DFT results

Formula & Symmetry & Theory & Result \\
\hline
IrSc2O6 & P42/mnm & r2SCAN+DMFT at 600 K, paramagnetic & DMFT local moment μ_loc (instantaneous) 2.342 μB; DMFT persistent local moment 1.95 μB; paramagnetic DMFT band gap 0.0 eV \\
CoEuGe3 & I4mm & PBEsol+DMFT at 600 K with a fixed double counting and no 4f levels on divalent Eu & DMFT local moment μ_loc (instantaneous) 1.344 μB; DMFT persistent local moment 0.11 μB \\
In2Ir2O7 & Fd-3m & r2SCAN+DMFT at 600 K, paramagnetic & DMFT local moment μ_loc (instantaneous) 1.391 μB; paramagnetic DMFT band gap 0.0 eV \\
TiNi2O4 & Fd-3m & r2SCAN+DMFT at 600 K, paramagnetic & DMFT local moment μ_loc (instantaneous) 1.897 μB; DMFT persistent local moment 1.86 μB; paramagnetic DMFT band gap 4.1 eV \\